When La4IrSn2 (C2/m) is calculated with r2SCAN, the calculated electronic band gap is 0.00 eV.